Computed values

Calculations on an O atom (bonded to 1 In, 1 Ga and 1 Zn; 2.63 Å from the defect) at an O vacancy holding one H (charge -1; as H on metal; the missing O was bonded to 2 Ga and 1 Zn; nearest metals In at 2.0 Å, In at 2.1 Å, In at 2.4 Å, Ga at 2.8 Å and Ga at 3.5 Å) in InGaZnO$_{4}$ (amorphous) with LAK on r2SCAN geometries (remark: such values missed their lab check; a learned potential made the glass; it may ionize in a larger cell; metals trap two of the electrons, and in HSE06 such forms are almost never as stable as charge +1) yield a quadrupole coupling C_Q of ¹⁷O of 5.27 MHz.